PBEsol predicts that Mn on Zn's site in ZnInGaO4 (R3m) (ordered model, charge +3, 2 unpaired electrons) (remark: its small supercell probably lowers the symmetry) has a minimum principal value of the onsite force-constant tensor Φii of the manganese atom of 23.5 eV/Å², an on-site force constant of Mn along the intermediate principal axis of 41.5 eV/Å² and an on-site spring constant k_max of manganese in the direction of greatest stiffness of 41.8 eV/Å². HSE06 predicts that interstitial Mn (Mn(i)) in alpha-aluminium oxide (No. 167) (q = +3, spin state 2S = 2) has a minimum principal value of the onsite force-constant tensor Φii of the manganese atom of 38.5 eV/Å², an on-site force constant of Mn along the intermediate principal axis of 38.5 eV/Å² and an on-site spring constant k_max of manganese in the direction of greatest stiffness of 44.1 eV/Å². HSE06 gives Mn on Sn's site in rutile SnO2 (P42/mnm) (neutral, 3 unpaired electrons) a minimum principal value of the onsite force-constant tensor Φii of the manganese atom of 20.0 eV/Å², an on-site force constant of Mn along the intermediate principal axis of 22.1 eV/Å² and an on-site spring constant k_max of manganese in the direction of greatest stiffness of 29.1 eV/Å².